Computed values

Calculations on an O atom (bonded to 2 Ga and 1 Zn; to 2 Ga and 2 Zn without the defect; 2.47 Å from the defect) at interstitial H (charge -1; as a hydroxyl; nearest metals Ga at 2.4 Å, Zn at 2.5 Å, Zn at 2.6 Å, Zn at 2.6 Å and Ga at 2.7 Å) in non-crystalline Ga-Zn oxide of metal composition Ga:Zn = 2:1 with r2SCAN meta-GGA (remark: not checked against measurements; a learned potential made the glass; metals trap two of the electrons; includes a lasting rearrangement of the glass; without the cell's charged background, about 0.2 eV higher per unit of positive charge; with the core hole its sign may differ) yield an initial-state O 1s core-level shift (CLS) from the mean O binding energy in the defect-free film of -0.30 eV and an initial-state chemical shift of the O 1s XPS binding energy from the same atom's defect-free value of -0.16 eV.

With RPBE on r2SCAN geometries, we obtain for P-for-Ru substitution in amorphous Ru46W28N26 (site-averaged) (remark: not checked against measurements; a learned potential made the glass; only 2 sites gave a value) a substitutional defect formation energy (bulk P and bulk Ru reservoirs) of -0.94 eV.